ZnS [Pnma]
functional: DFT-HSE06
calculated band gap: 3.5 eV
observed: ZnS (β, zincblende, F-43m): band gap 3.84 eV